Calculated properties

Sn3Si3Ge2 (P1); SevenNet-0 (machine-learned potential); mixing energy relative to Sn3Ge5 and Sn3Si5 in the R3 structure -1.448 meV/atom